Simulation summary

With r2SCAN+D3(BJ)-ATM, we obtain for phosphorus substituting for arsenic (P_As) in barium indium arsenide (BaInAs) (space group Pnma, #62) (with 25% phosphorus) a D(E) averaged from about 0.4 eV below to about 0.4 eV above E_F of 0.180 states/eV per atom.
With r2SCAN+D3(BJ), we obtain for the (10-10) facet of aluminum oxide (Al2O3) (space group P63/mmc, #194) (5.2 Å slab) an E_vac − E_CBM of 2.97 eV. In experiments on Al2O3 (phase not stated), the electron affinity is 1.92 eV.